DFT results

Q: What does rVV10 give for GeH3BCl5NSi (space group P21/m) (at 3 GPa)?
A: The mean electron effective mass is 1.83 electron masses.